## adsorbed SiH₃SiH₂ on Si/Ti-terminated Ti₅Si₃(0001)
rev-vdW-DF2 results
remark: the program warned about an electronic state
shortest Si–Ti bond length between adsorbate and surface: 2.53 Å
shortest H–Ti bond length between adsorbate and surface: 2.02 Å
maximum Si–H bond distance in the adsorbate: 1.57 Å
Si–Si bond distance in the adsorbate: 2.30 Å

## SiBrCH3 adsorbed on Si/Ti-terminated C54-TiSi2(131) (axes a < b < c)
rev-vdW-DF2 results
remark: some starts fell apart, so it may be short-lived
shortest Si–Ti bond length between adsorbate and surface: 2.40 Å
shortest bond from adsorbate Si to surface Si: 2.45 Å
shortest Br–Ti bond length between adsorbate and surface: 2.52 Å
C–H bond length in the adsorbate: 1.10 Å
C–Si bond length in the adsorbate: 1.89 Å
Si–Br bond length in the adsorbate: 2.66 Å